Calculated properties

* cubic calcium fluoride(311) surface, film thickness 21.2 Å: HISS calculated bandgap 8.57 eV; vs measured: bulk CaF2 (Fm-3m): band gap = 12.6 eV
* SiGe (Fmmm), (110) surface, 12.7 Å film, hydrogen-capped: HSE06 hybrid DFT calculated bandgap 1.18 eV; vs measured: Si0.5Ge0.5 (alloy, amorphous): optical gap = 1.43 eV (film, hydrogenated a-Si,Ge:H, about 50 at.% Ge, magnetron sputtered, Tauc plot)
* Ni₂InZn (I4/mmm): r2SCAN meta-GGA calculated bandgap 0.00 eV
* ZnTi$_2$Ge$_3$(010) surface (Amm2, orthorhombic), film thickness 7.3 Å: SG4 calculated bandgap 0.00 eV